DFT results

HISS gives cubic TiNiCuZn [F-43m] a density of states N(E) averaged over approximately E_F ± 0.2 eV of 0.600 states/eV per atom and a ⟨v_F⟩ of 4.035 10⁵ m/s.
GGA-PBEsol predicts that trigonal Ta2NbW3C3 [P3m1] has a wavenumber of the lowest-lying optical phonon at the Brillouin zone centre (negative if imaginary) of 61.11 1/cm, a phonon-limited in-plane resistivity ρ_ab at room temperature of 12.12 μΩ-cm, a 300 K lattice-scattering resistivity along c of 10.96 μΩ-cm, a λ_e-ph of 0.329 and a mean free path l_e of conduction electrons at room temperature of 10.07 nm.
PET-OMAD-S (machine-learned potential) gives orthorhombic Pb2HgZnTe4 [Pmm2] (remark: doubtful: it relaxed to a cell whose proportions differ from the given one's by over 8%) a heat of formation of -0.1 eV/atom.
GAM predicts that tetragonal In2Ga2BAs5 [I-4m2] (uniaxial strain ε = +3% along [110]) has a volume per atom of 25 Å³/atom.